First-principles data

When HfTiN2 [P4/mmm] is calculated with r²SCAN, the elastic tensor component C13 is 119.4 GPa, the elastic tensor component C33 is 632.0 GPa, the elastic tensor component C44 is 149.5 GPa, the Poisson's ratio (Hill) is 0.237, the isotropic aggregate V_P is 7.333 km s⁻¹ and the transverse wave speed c_T in a polycrystalline solid is 4.305 km s⁻¹.

When HfZrI4Cl4 [P2] (fixed HfZrBr4Cl4 cell) is calculated with GLLB-SC (remark: doubtful), the hole effective mass m_h* harmonically averaged over directions is 0.753 m_0.

When CdZnS2 [R3m] is calculated with PBEsol, the cell volume per atom is 21.8 Å3/atom.

We ran HSE06@PBE on RbKS3 [Cmc21] (uniaxial strain ∥ [001]: -1.5%) and found that its calculated VBM–CBM gap is 2.40 eV.